First-principles data

Task: estimate the r2SCAN-D4//ωB97X-D3(BJ) result for the reactant complex of the gas-phase oxidative addition Ru(CO)3 + NH3 → RuH(NH2)(CO)3 (singlet) (remark: not checked against measurements).
Answer: enthalpy at 298 K relative to the separated reactants -151.6 kJ/mol

Q: What does ωB97M-V//ωB97X-D3(BJ) give for gaseous V(O)Me2 (name: dimethyloxovanadium)?
A: The V 3d share of the orbital emptied by vertical ionization is 80 %, the V 4s share of the orbital emptied by vertical ionization is 9 %, the C 2p share of the orbital emptied by vertical ionization is 5 % and the root-mean-square radius of the orbital emptied by vertical ionization is 1.1 Å.

Q: What does r2SCAN+rVV10 give for the reaction MoO2Cl2 → MoO2Cl* + Cl* (dissociative adsorption) on Ru(0001), with a quarter layer of O in hcp hollows (2×2) (1.01 nm² cell)?
A: The Bader charge of the reacting Ru atom at the transition state is 0.07 e, the Bader charge of the reacting O atom at the transition state is -1.04 e, the Bader charge of the reacting Mo atom at the transition state is 2.28 e and the Bader charge of the reacting Cl atom at the transition state is -0.50 e.

Task: estimate the rev-vdW-DF2 result for the reaction SiHI2* → SiI2* + H* on Si-terminated Mo3Si(110) (remark: this method missed its lab check).
Answer: activation barrier from the adsorbed reactant 0.62 eV

Task: estimate the PBEsol ΔSCF on r2SCAN+rVV10 geometries result for an I atom (bonded to 3 Mo of the surface) of reacted HI (split into I (on Mo) and H (on Mo)) on bare Mo(110) (coverage 0.89 per nm²) (remark: not checked against measurements; other products may be lower).
Answer: core-level I 3d5/2 binding-energy shift (relative to I bonded to H in gaseous HI, after adding the adsorbate-free surface's work function) -2.62 eV

Task: estimate the HSE06 (relaxed in HSE06) result for (O2)_i in a-InZnO (In:Zn = 2:1) (EF at the CBM, relative to O2 gas) (remark: a learned potential made the glass; not checked against measurements, and a related check on crystals missed; without dispersion).
Answer: standard deviation over sites beside voids of the formation energy (charge 0) 0.41 eV, standard deviation over sites beside voids of the formation energy (charge -1) 0.44 eV and standard deviation over sites beside voids of the formation energy (charge -2) 0.47 eV

Q: What does r2SCAN on HSE06 geometries give for interstitial Li in alpha-quartz SiO2 in P3221 (charge 0, spin 1/2, about C1 symmetry, nucleus: O with 2 Si at 1.60 to 1.61 Å, 3.46 Å from the atom with the most spin) (remark: this charge is never the stable one; its structure isn't quite that of the measured centre)?
A: The quadrupole coupling eQVzz/h of ¹⁷O is -5.26 MHz and the net spin on the atom (in its Voronoi cell) is 0.036 electrons.

Q: What does r2SCAN+rVV10 give for a free-standing (111) slab of monoclinic (P21/c) Hf0.5Zr0.5O2 with 5 cation layers (ordered in alternate Hf and Zr planes, both in-plane lattice constants strained by +1.5%, zero adsorbate coverage) (remark: not checked against measurements)?
A: The mean cation Bader charge in cation layer 1 (counted from the surface, mean of both faces) is 2.62 e, the mean cation Bader charge in cation layer 2 (counted from the surface, mean of both faces) is 2.67 e and the mean cation Bader charge in cation layer 3 (counted from the surface, mean of both faces) is 2.66 e.

Q: What does HSE06 hybrid DFT give for an O interstitial defect in cubic diamond (carbon) (charge-state-specific ground-state geometry)?
A: The relaxation volume (charge 0) is 9.6 Å³, the slope of the formation energy with tensile biaxial strain in the (001) plane (charge 0, minimum over orientations) is -498 meV/%, the slope of the formation energy with tensile biaxial strain in the (001) plane (charge 0, maximum over orientations) is -496 meV/%, the slope of the formation energy with tensile strain under uniaxial stress along [110] (charge 0, minimum over orientations) is -451 meV/% and the slope of the formation energy with tensile strain under uniaxial stress along [110] (charge 0, maximum over orientations) is -42 meV/%.

Q: What does r2SCAN ΔSCF on r2SCAN+rVV10 geometries give for a surface Hf atom (bonded to 6 O, and to N of the adsorbate; 3.3 Å below the adsorbate-free surface's top heavy atom) beside intact adsorbed N2O on OH-terminated amorphous HfO2 (6.7 OH nm⁻²) (surface coverage 0.84 nm⁻²) (remark: its lab check passed, but had no case like this; one small patch, and a learned potential made the glass; its calibration, in a metal, may not carry over; less sure for a transition metal in a compound)?
A: The core-level Hf 4f7/2 binding energy (from the vacuum level of the adsorbate-free surface, calibrated to one measured line) is 20.85 eV.

Q: What does r2SCAN meta-GGA give for hydrogen interstitial in a-In2O3 (realization no. 3 of the 180-atom cell) (remark: a learned potential made the glass; not checked against measurements; the RPA puts such levels lower in energy)?
A: The transition level below conduction band (+1/-1, between each charge's most stable site, counting only the hydride at -1) is -1.57 eV.

Q: What does dielectric-dependent range-separated hybrid r2SCAN give for C substitutional at the S site of freestanding single-layer 1T-ZrS2 (remark: one charge is never the lowest in HSE06 (negative U); a charge is only barely stable; such values missed their lab check)?
A: The transition level above valence band (+2/+1) is 1.20 eV, the transition level below conduction band (+2/+1) is 1.66 eV and the transition level relative to the vacuum level (+2/+1) is -6.31 eV.

Q: What does r2SCAN+rVV10 give for a free-standing ZrO2 slab (parent phase: polar orthorhombic Pca21, orientation: (110), cation layers: 8) (polar axis [001], H2O-covered surfaces (5 H2O/37 Å² each)) (remark: not checked against measurements)?
A: The change from the bulk in the spacing between cation layers 1 and 2 (counted from the surface, mean of both faces) is 1.8 %, the change from the bulk in the spacing between cation layers 2 and 3 (counted from the surface, mean of both faces) is -1.0 %, the change from the bulk in the spacing between cation layers 3 and 4 (counted from the surface, mean of both faces) is 1.4 % and the change from the bulk in the spacing between cation layers 4 and 5 (counted from the surface, mean of both faces) is -0.7 %.

Q: What does DFT (PBEsol) give for the band of the symmetric C-H stretch of CH3 bonded to C (one mode per cell) at the reacting site after the step Si-H* + Si(nPr)Cl3 → Si-Si(nPr)Cl2* + HCl on H–Si(100)(2×1) with one Si–H bond per dimer atom (A_cell = 1.2 nm²) (remark: not checked against measurements; the product may have lower forms)?
A: The infrared intensity (per cell, field normal to the surface) is 7.5 km/mol.

Task: estimate the one-shot HSE06 on r2SCAN+rVV10 orbitals and geometries result for a free-standing (001) film of 6 cation layers cut from polar orthorhombic (Pca21) HfO2 (polar axis c, 1×2 cell, with 2 × (OH⁻ added on the positive face and H⁺ added on the negative face), doped with 1 Al for Hf and 1 F for O per 52 Å² cell, dopants in the outermost cation layer at the polarization's positive face) (remark: not checked against measurements).
Answer: solution energy (taking up corundum and HF and giving off monoclinic HfO2 and H2O) -1.159 eV per Al

Q: What does RPBE ΔSCF on r2SCAN+rVV10 geometries give for a Hf atom (in C6H18HfN3; bonded to 3 N, and to 3 Al of the surface) of the adsorbed product of the step Hf(NMe2)4 → Hf(NMe2)3* + NMe2* on clean Al(111) (surface coverage 0.91 nm⁻²) (remark: its lab check passed, but had no case like this; its calibration, in a metal, may not carry over; the product may have lower forms; less sure for a transition metal in a compound)?
A: The core-level Hf 4f7/2 binding energy (from the Fermi level, calibrated to one measured line) is 15.25 eV.

Q: What does r2SCAN on r2SCAN+rVV10 geometries give for an F atom (bonded to Ta of the surface; F-surface Ta 1.88 Å) of reacted NF3 (split into N (on Ta) and 3 × F (on Ta)) on clean c-TaN(100) with a distorted structure (surface coverage 0.65 nm⁻²) (remark: the thin slab distorts; the surface is metastable, as it has a lower form; other products may be lower)?
A: The Bader charge of F (ground state) is -0.67 e, the Bader charge of F (with the core hole, counting its charge) is 0.01 e and the adsorbate's gain of Bader electrons with the core hole (which overstates the charge transfer) is 0.34.

Task: estimate the RPBE on r2SCAN geometries result for Au substituting for Rh at an intrinsic stacking fault (ISF) on (111) in rhodium in Fm-3m (remark: not checked against measurements).
Answer: segregation energy (on the site nearest the fault plane, negative if bound) -0.030 eV

Task: estimate the harmonic transition-state theory on optB88-vdW//rev-vdW-DF2 result for the surface reaction H2O_ads → OH_ads + H_ads on Al3Sc(111), Al/Sc termination (remark: the same calculation in rev-vdW-DF2 missed its lab check on barriers).
Answer: log10 of the forward rate constant in s⁻¹ (200 °C) 6.8, log10 of the forward rate constant in s⁻¹ (300 °C) 7.7, log10 of the forward rate constant in s⁻¹ (400 °C) 8.4, log10 of the backward rate constant in s⁻¹ (300 °C, per site at unit coverages) -2.7 and log10 of the reaction probability per collision from the gas (300 °C) -0.7

Q: What does rev-vdW-DF2 give for the reaction Ir(MeCp)(cod)* → Ir(cyclo[CCH2CH2CHCHCH2CH2CH])(MeCp)* + H* on Ir(111) (cod: 1,5-cyclooctadiene) (remark: this method missed its lab check; no saddle was found on the path)?
A: The energy of the proposed path's top above the adsorbed reactant is 0.31 eV and the energy of the proposed path's top relative to the gas-phase reactant is -0.98 eV.

Task: estimate the CCSD(T)//ωB97X-D3(BJ) result for the dissociative attachment process e + N2H2 → NH + NH⁻ in the gas phase (parent molecule: diazene) (remark: not checked against measurements).
Answer: thermochemical threshold energy at 0 K 4.86 eV

Task: estimate the r2SCAN (VASP) result for Zn on Al's site at the intrinsic stacking fault on (111) in AlP in F-43m (charge -1) (remark: not checked against measurements; uncertain by about 0.005 eV from the potential step across the fault).
Answer: segregation energy (on the site nearest the fault plane, negative if bound, from the side of the polar fault on which the guest's energy is lower) 0.034 eV and segregation energy (on the lowest site near the fault, negative if bound, from the side of the polar fault on which the guest's energy is lower) -0.001 eV

Task: estimate the LAK on r2SCAN geometries result for an O atom (bonded to 1 In, 1 Ga and 1 Zn; 2.74 Å from the defect) at an O vacancy holding one H (charge -1; as H on metal; the missing O was bonded to 2 In and 1 Zn; nearest metals In at 2.0 Å, In at 2.1 Å, Zn at 2.4 Å, Ga at 2.8 Å and Ga at 2.9 Å) in InGaZnO4 in the amorphous phase (remark: such values missed their lab check; a learned potential made the glass; metals trap two of the electrons, and in HSE06 such forms are almost never as stable as charge +1).
Answer: quadrupole coupling C_Q of ¹⁷O 3.58 MHz

Q: What does DFT (PBEsol) give for wz-ZnO with a cation-site Ca concentration of 4.17% (zero stress, one Zn46Ca2O48 special quasirandom structure (SQS)) (remark: not checked against measurements)?
A: The static permittivity perpendicular to c (at fixed strain) is 9.76 and the static permittivity along c (at fixed strain) is 10.70.